Q: What does rev-vdW-DF2 give for Ge on the Al site (GeAl) in AgSb₂AlTe₅ (P3m1, #156) (1 in 4)?
A: The density of states within about 0.4 eV of the Fermi energy is 0.284 states/eV per atom.